cesium cadmium chromium chloride Cs$_2$CdCrCl$_6$ (I4/mmm) by HSE06 hybrid DFT => calculated band-gap energy 2.16 eV
Mg(HSeO3)2·4H2O (C2/c) by HSE06 hybrid DFT => calculated band-gap energy 6.52 eV
CsRbAuSb (P21/m) by HSE06 hybrid DFT => calculated band-gap energy 1.50 eV
pyroxene CaZnGe$_2$O$_6$ by GW (G0W0@r²SCAN) => calculated band-gap energy 5.34 eV